First-principles data

Crystal & Space group & Case & Theory & Remark & Result \\
\hline
3R-copper gallium oxide(112̄0) surface & - & 8.9 Å thick & DFT (LDA) & - & CBM depth below vacuum 4.4 eV \\
ordered SbGaSe₂Te₀.₅S₀.₅ & Pm, no. 6 & - & MACE-MPA-0 (machine-learned potential) & doubtful: it includes the strain energy of another functional's geometry & ΔEf -0.3 eV atom⁻¹ \\
CaPbGe & F4̄3m, no. 216 & - & DFT-r2SCAN & - & N(E) within ~0.4 eV of EF 0.551 states/eV per atom \\
trirutile magnesium tantalate(0 0 1) surface & - & 4.6 Å thick & PET-OMAD-S (machine-learned potential) & - & surface energy γ 2.8 J/m² \\
Ru3Al & Immm & (010) surface, 6.5 Å film & DFT-PBEsol & - & WF 5.0 eV \\
ordered Sn₀.₂₅Si₀.₇₅C & R3m, no. 160 & - & DFT-r2SCAN & - & calculated VBM–CBM gap 0.8 eV \\
HfZr₂Ni₃Al₃(0 1 0) surface & Amm2, no. 38 & 5.9 Å thick & PET-OMat-S (machine-learned potential) & - & surface energy γ 2.0 J/m² \\
PdNiGe₂(0 1 0) surface & Pmc2₁, no. 26 & 11.9 Å thick & DFT-r2SCAN & doubtful: it includes the strain energy of another functional's geometry & surface energy γ 1.6 J/m² \\